Simulation summary

Formula & Symmetry & Method & Result \\
\hline
Ag4Ba3In7 & C2/m & r²SCAN & product of resistivity and electron mean free path along the least favourable axis 38.9 ×10⁻¹⁶ Ω m² \\
Cu3In & I4/mmm & r²SCAN & product of resistivity and electron mean free path along the least favourable axis 7.74 ×10⁻¹⁶ Ω m² \\
Sr2Zn & Pnma & r²SCAN & product of resistivity and electron mean free path along the least favourable axis 58.5 ×10⁻¹⁶ Ω m²; degree of spin polarization of the current -13 % \\
Ba3SrAl8 & R3m & r²SCAN & product of resistivity and electron mean free path along the least favourable axis 17.6 ×10⁻¹⁶ Ω m² \\